Simulation summary

1. Si0.5Ge0.5(100)(2×1) with one H per dimer atom, etch step (*Ge)2(*SiH)GeH + HF(g) + H2O(g) → (*Ge)2(*SiH)GeF + H2(g) + H2O(g) (HF replacing H, with H2O as the proton's relay), 1.22 nm² supercell: r2SCAN+rVV10 (remark: one random arrangement of the alloy) Ge-F distance of the newly formed bond in the product 1.76 Å
2. Ge(111), with one H on each top Ge atom, etch step (*Ge)3GeH + HF(g) + HF(g) → (*Ge)3GeF + HF(g) + H2(g) (HF replacing H, with a second HF as the proton's relay), 1.25 nm² cell: r2SCAN+rVV10 product Ge-F bond length (new bond) 1.77 Å